{"formula": "In (indium)", "sg": "I4/mmm", "xc": "DFT (r2SCAN)", "resistivity times mean free path, ρλ (in the basal plane) [10⁻¹⁶ Ω m²]": 6.689, "resistivity times mean free path, ρλ (along c) [10⁻¹⁶ Ω m²]": 7.823}